Computed values

| Formula | Space group | System | Functional | Remark | Result |
|---|---|---|---|---|---|
| BN | F-43m | germanium-for-boron substitution | HSE06 | a further charge may be stable; this method missed its lab check | upper limit of the stable charge-state range 1 e; q_min (lowest stable charge state) 0.00 e |
| wurtzite AlN | P63mc | interstitial C | r²SCAN with HSE06 band edges | a lower state may be missing | upper limit of the stable charge-state range 4 e; q_min (lowest stable charge state) -2 e |
| substitutional Ru on the Hf site in freestanding 1T-HfS2 monolayer | - | - | HSE06 | such sites, shapes and spins missed their lab check | overall spin moment when the charge is -2 0.0 Bohr magnetons; Ru–S bond length to the nearest neighbor (q = -2) 2.49 Å; Ru Bader charge, charge state -2 0.62 e |
| Al3Sc | Pm-3m | free-standing 1.89 nm thick (111) film, 8 atomic layers, with 3.5 N atoms/nm² adsorbed in an ordered layer on the top face | RPBE on rescaled r²SCAN geometries | not checked against measurements | surface binding energy per adsorbed N atom with respect to ½ N2 (negative if favourable, not ZPE-corrected) -0.95 eV |